Within r²SCAN on HSE06 geometries, S$_\text{N}$-Li$_\text{Ga}$ in wurtzite GaN (P6$_3$mc, hexagonal) (charge +1, spin 1, about Cs symmetry, nucleus: Ga with 4 N at 1.93 to 1.94 Å, 1.94 Å from the atom with the most spin, mean of 4 alike) is found to have a ⁶⁹Ga quadrupole coupling constant of 10.3 MHz and a net unpaired spin inside the atomic Voronoi polyhedron of -0.008 electrons.